DFT results

[r2SCAN+SOC] orthorhombic AuIn intermetallic (Pnma), +3.6% uniaxial strain along [100]: V/N = 21 Å³/atom
[DFT-r2SCAN] Ti2CdI4 (C2/m), +1.6% biaxial strain in the (001) plane: V/N = 37 Å³/atom